Formula; Method; Remark; (0/2-) CTL above the VBM [eV]; (0/2-) CTL below the CBM [eV]; (0/-2) transition level referenced to vacuum [eV]
free-standing puckered GeS ML with Se at one S site; rev-vdW-DF2; "an unsure charge correction; such values missed their lab check"; 2.25; -0.59; -2.91